According to HSE03, Sn₂Ge₇Si (P1) has a hole effective mass (harmonic mean over directions) of 0.058 m_0 and an alloy formation enthalpy from the I4̄ parent compounds Ge₉Si and Sn₉Si of 23.61 meV/atom.
At the LDA level, CsNaZn₂P₂ (P3̄m1) shows a hole effective mass (harmonic mean over directions) of 0.178 m_0.
According to PBEsol, CsRbNaIrCl6 (F-43m) has a hole effective mass (harmonic mean over directions) of 2.351 m_0, a G_H of 12.51 GPa, a polycrystalline Young's modulus (Hill) of 32.00 GPa, a frequency of the highest optical mode at Γ in the computed cell of 340.7 cm^-1, a ν_H of 0.279 and a v_L (polycrystal) of 3.151 km/s.
At the AM05 level, Sc₂AlGaW₂O₁₂ (P3̄) shows a hole effective mass (harmonic mean over directions) of 1.046 m_0.
According to r2SCAN, MnAlSi (Pnma) (remark: doubtful) has a hole effective mass (harmonic mean over directions) of 1.141 m_0.
At the vdW-DF-cx level, ZnSnO3 (Amm2) (remark: doubtful) shows a hole effective mass (harmonic mean over directions) of 1.505 m_0.
At the r2SCAN level, Zn₂SnSiAsP₃ (P1) shows a hole effective mass (harmonic mean over directions) of 0.234 m_0, a frequency of the highest optical mode at Γ in the computed cell of 455.5 cm^-1 and an alloy formation enthalpy from the I4̄ parent compounds Zn₂SnSiAs₄ and Zn₂SnSiP₄ of 3.385 meV/atom.
At the TM level, Ba₃SSe₂ (Immm) shows a hole effective mass (harmonic mean over directions) of 0.550 m_0.
At the r2SCAN level, LuYO3 (P21/m) (remark: doubtful) shows a hole effective mass (harmonic mean over directions) of 1.527 m_0.
At the PBEsol+D3(BJ) level, Mg₂Zn₂S₂SeTe (Pm) shows a hole effective mass (harmonic mean over directions) of 0.400 m_0 and an alloy formation enthalpy from the Pm parent compounds Zn₄S₂SeTe and Mg₄S₂SeTe of -6.392 meV/atom.
At the mBEEF level, BeCa₂O₃ (Imm2) shows a hole effective mass (harmonic mean over directions) of 4.900 m_0.
At the PBEsol level, In₃GaAl₂Sb₆ (P4̄m2) (remark: doubtful: the gap is so narrow that the bands may be inverted) shows a hole effective mass (harmonic mean over directions) of 0.045 m_0.